Calculated properties

- WSTe, nanosheet, in-plane ε_xx = ε_yy = -0.5%: GGA-PBE mean distance to the nearest neighbour 2.535 Å, height between the outermost atoms 3.406 Å, shortest distance from W to its first shell of neighbours 2.440 Å, longest distance from W to its first shell of neighbours 2.725 Å
- ZrRuSi [P-62m], -3% (0001) biaxial strain, out-of-plane dimension fixed: GGA-PBE mean distance to the nearest neighbour 2.540 Å, shortest distance from Ru to its first shell of neighbours 2.444 Å, longest distance from Ru to its first shell of neighbours 3.009 Å
- TiCoAl2 [Pmmm], on the lattice of TiCoCu2: GGA-PBE mean distance to the nearest neighbour 2.412 Å, mean distance from the Al site to its 12 nearest neighbours 2.612 Å
- TiW3 [P2/m], +1.5% strain along [001], no Poisson relaxation: LDA mean distance to the nearest neighbour 2.700 Å, shortest distance from Ti to its first shell of neighbours 2.711 Å, longest distance from Ti to its first shell of neighbours 2.729 Å
- PtNi3SiGe3 [Pm], +1.6% (001) biaxial strain, out-of-plane dimension fixed: GGA-PBEsol mean distance to the nearest neighbour 2.371 Å, shortest distance from Ni to its first shell of neighbours 2.334 Å, longest distance from Ni to its first shell of neighbours 2.902 Å
- ordered GaSe0.5S0.5, nanosheet, in-plane ε_xx = ε_yy = -0.5%: LDA mean distance to the nearest neighbour 2.365 Å, height between the outermost atoms 4.661 Å, shortest distance from Ga to its first shell of neighbours 2.326 Å, longest distance from Ga to its first shell of neighbours 2.405 Å
- Nb2TiVO8 [Cm], +1.5% strain along [001], no Poisson relaxation: LDA mean distance to the nearest neighbour 1.882 Å, shortest distance from Ti to its first shell of neighbours 1.764 Å, longest distance from Ti to its first shell of neighbours 2.328 Å
- HfZrGe2Si2 [C2], on the lattice of HfTiGe2Si2: GGA-PBE mean distance to the nearest neighbour 2.637 Å, mean distance from the Zr site to its 10 nearest neighbours 2.809 Å
- CaTaFe4 [F-43m], +3% biaxial strain in the (001) plane, other dimensions held: GGA-PBEsol mean distance to the nearest neighbour 2.591 Å, shortest distance from Fe to its first shell of neighbours 2.451 Å, longest distance from Fe to its first shell of neighbours 2.510 Å
- ordered GaTe0.5Se0.5 [P3m1], +1.6% strain along [11-20], no Poisson relaxation: PBE+D3(BJ) mean distance to the nearest neighbour 2.521 Å, shortest distance from Ga to its first shell of neighbours 2.443 Å, longest distance from Ga to its first shell of neighbours 2.653 Å
- epsilon-InSe [P-6m2], -2.4% biaxial strain in the (0001) plane, other dimensions held: PBE+D3(BJ) mean distance to the nearest neighbour 2.637 Å, shortest distance from In to its first shell of neighbours 2.636 Å, longest distance from In to its first shell of neighbours 2.776 Å
- SnSiGe2 [R3m], -3% biaxial strain in the (0001) plane, other dimensions held: GGA-PBEsol mean distance to the nearest neighbour 2.438 Å, shortest distance from Si to its first shell of neighbours 2.361 Å, longest distance from Si to its first shell of neighbours 2.421 Å
- orthorhombic silicon disulfide [Ibam], +2.4% (001) biaxial strain, out-of-plane dimension fixed: PBE+D3(BJ) mean distance to the nearest neighbour 2.143 Å, shortest distance from Si to its first shell of neighbours 2.143 Å, longest distance from Si to its first shell of neighbours 2.143 Å
- ZnSnO3 [C2/m], +2.25% shear strain between [100] and [010]: GGA-PBE mean distance to the nearest neighbour 1.988 Å, shortest distance from Sn to its first shell of neighbours 2.003 Å, longest distance from Sn to its first shell of neighbours 2.233 Å
- ordered Hf0.75Zr0.25O2 [P1], shear strain of +0.75% between the [010] and [001] directions: GGA-PBEsol mean distance to the nearest neighbour 2.069 Å, shortest distance from Zr to its first shell of neighbours 2.050 Å, longest distance from Zr to its first shell of neighbours 2.254 Å
- antimony selenide (Sb2Se3), nanosheet, using the Sb2S3 cell parameters: GGA-PBE mean distance to the nearest neighbour 2.667 Å, height between the outermost atoms 5.704 Å, mean distance from the Se site to its first shell of neighbours 2.717 Å
- BaLaGaO4 [I4mm], +1.5% uniaxial strain along [001]: GGA-PBE (remark: doubtful) mean distance to the nearest neighbour 2.173 Å, longest distance from O to its first shell of neighbours 2.490 Å
- HfSiO4 [Cmmm], +3% shear strain between [010] and [100]: GGA-PBEsol mean distance to the nearest neighbour 1.848 Å, shortest distance from Si to its first shell of neighbours 1.769 Å, longest distance from Si to its first shell of neighbours 1.877 Å
- SnCuO2, nanosheet, uniaxial strain of +1.6% parallel to the shortest primitive vector, no Poisson relaxation: GGA-PBEsol mean distance to the nearest neighbour 2.008 Å, height between the outermost atoms 1.494 Å, shortest distance from O to its first shell of neighbours 1.926 Å, longest distance from O to its first shell of neighbours 1.951 Å
- ZrTiSi4 [Amm2], +1% biaxial strain in the (001) plane, other dimensions held: GGA-PBE mean distance to the nearest neighbour 2.566 Å, shortest distance from Ti to its first shell of neighbours 2.648 Å, longest distance from Ti to its first shell of neighbours 2.814 Å
- ordered SnSe0.5Te0.5 [R-3m], using the Pb2SeTe cell parameters: GGA-PBE mean distance to the nearest neighbour 3.157 Å, mean distance from the Sn site to its 6 nearest neighbours 3.191 Å
- LaYNb2O8 [C2], -1.5% strain along [010], no Poisson relaxation: GGA-PBE mean distance to the nearest neighbour 1.969 Å, shortest distance from La to its first shell of neighbours 2.461 Å, longest distance from La to its first shell of neighbours 2.502 Å
- TaHf4C2N3 [R-3m], +2.4% biaxial strain in the (0001) plane, other dimensions held: GGA-PBEsol mean distance to the nearest neighbour 2.275 Å, shortest distance from N to its first shell of neighbours 2.273 Å, longest distance from N to its first shell of neighbours 2.337 Å
- BaPd2PSb [P4mm], using the BaPd2PAs cell parameters: GGA-PBEsol mean distance to the nearest neighbour 2.659 Å, mean distance from the Sb site to its 5 nearest neighbours 2.696 Å